Calculated properties

Formula  System  Functional  Remark  Defect charge q for the Fermi level at that of the electrode [e]
Al_Hf substitution in amorphous HfO2 and amorphous SiO2 stacked between TiN(001) electrodes with 1.7 more O atoms per nm²  9.3 Å from the electrode's outer plane at interface 1 (with the amorphous HfO2) and 2.9 Å from the boundary between the oxides, in the amorphous HfO2, at a site bonded to 7 O, 8.6×10¹³ per cm²  LAK  one site in one model; the charge is unsure  -1